Simulation summary

elemental silicon (Fd-3m), silver interstitial at the 90° Shockley partial, Burgers vector 1/6⟨112⟩, line along ⟨110⟩, glide plane (111), core structure: glide set, with the single-period reconstruction, one defect per 15.4 Å of line / DFT-r2SCAN (remark: not checked against measurements) / transition level above the bulk valence band (+1/0, at the core): 0.50 eV
indium(III) phosphide (F-43m), silicon on the phosphorus sublattice at the P core of an undissociated 60° perfect dislocation, Burgers vector 1/2⟨110⟩, line along ⟨110⟩, glide plane (111), core structure: glide set, with a 5/7 ring and a single period, one defect per 16.7 Å of line / DFT-r2SCAN (remark: not checked against measurements) / transition level above the bulk valence band (0/-1, in the bulk): 0.08 eV
carborundum (F-43m), C_i at the Si core of the Lomer edge dislocation, Burgers vector 1/2⟨110⟩, line along ⟨110⟩, glide plane (001), core structure: 5/7 ring, one defect per 12.3 Å of line / DFT-r2SCAN (remark: not checked against measurements; the crystal between the cell's cores is strongly sheared) / transition level above the bulk valence band (+2/+1, at the core): 0.40 eV / transition level above the bulk valence band (+1/0, at the core): 0.91 eV / transition level above the bulk valence band (+2/+1, in the bulk): 0.69 eV / transition level above the bulk valence band (+1/0, in the bulk): 1.31 eV
AlN (P63mc), Cr on Al's site at the threading screw (c-type) dislocation, Burgers vector [0001], line along [0001], lowest core structure found, one defect per 10.0 Å of line / DFT-r2SCAN (remark: not checked against measurements) / transition level above the bulk valence band (-1/-2, in the bulk): 4.48 eV
aluminium antimonide (F-43m), Si_Sb at the Al core of the 30° Shockley partial dislocation, Burgers vector 1/6⟨112⟩, line along ⟨110⟩, glide plane (111), core structure: glide set, with its core atoms paired along the line, one defect per 17.5 Å of line / DFT-r2SCAN (remark: not checked against measurements; includes the potential of a charged line, which depends on the cell) / transition level above the bulk valence band (+1/-1, at the core): 0.40 eV
gallium(III) arsenide (F-43m), Mn dopant on the Ga sublattice at the As-core Lomer dislocation (pure edge), Burgers vector 1/2⟨110⟩, line along ⟨110⟩, glide plane (001), core structure: 5/7 ring, one defect per 16.0 Å of line / DFT-r2SCAN (remark: not checked against measurements; the crystal between the cell's cores is strongly sheared) / transition level above the bulk valence band (0/-1, in the bulk): 0.11 eV
carbon (Fd-3m), O substituting for C at an undissociated 60° dislocation, Burgers vector 1/2⟨110⟩, line along ⟨110⟩, glide plane (111), core structure: glide set, with a 5/7 ring and its core atoms paired along the line, one defect per 10.1 Å of line / DFT-r2SCAN (remark: not checked against measurements) / transition level above the bulk valence band (+1/0, at the core): 0.97 eV / transition level above the bulk valence band (0/-1, at the core): 2.78 eV / transition level above the bulk valence band (+1/0, in the bulk): 1.48 eV / transition level above the bulk valence band (0/-1, in the bulk): 3.55 eV
Ge (Fd-3m), Se on Ge's site at the 90° Shockley partial, Burgers vector 1/6⟨112⟩, line along ⟨110⟩, glide plane (111), core structure: glide set, with the double-period reconstruction, one defect per 16.1 Å of line / DFT-r2SCAN (remark: not checked against measurements) / transition level above the bulk valence band (+2/+1, in the bulk): 0.10 eV
gallium(III) phosphide (F-43m), Li interstitial at the Ga core of the perfect 60° dislocation, Burgers vector 1/2⟨110⟩, line along ⟨110⟩, glide plane (111), core structure: glide set, with a 5/7 ring and a single period, one defect per 15.4 Å of line / HSE06 on r2SCAN geometries (remark: not checked against measurements; includes the potential of a charged line, which depends on the cell) / transition level above the bulk valence band (+1/0, at the core): 1.06 eV / transition level above the bulk valence band (0/-1, at the core): 1.08 eV
aluminium arsenide (F-43m), manganese on the aluminum sublattice at the Al-core 30° Shockley partial dislocation, Burgers vector 1/6⟨112⟩, line along ⟨110⟩, glide plane (111), core structure: glide set, with its core atoms paired along the line, one defect per 16.1 Å of line / DFT-r2SCAN (remark: not checked against measurements) / transition level above the bulk valence band (+1/0, in the bulk): 0.06 eV / transition level above the bulk valence band (0/-1, in the bulk): 0.38 eV